PET-OMat, by classical dynamics run on ReO3-type O3U, element: O, temperature: 1200, vacancies: 2 finished: log10 of O's tracer diffusion coefficient (or its upper limit) at 1200 K with 2% of its sites empty, in dynamics under a universal potential = -6.76 cm²/s, log10 of O's ionic conductivity (or its upper limit) at 1200 K with 2% of its sites empty, in dynamics under a universal potential = -1.25 S/cm, activation energy of O's diffusion with 2% of its sites empty, in dynamics under a universal potential = 0.60 eV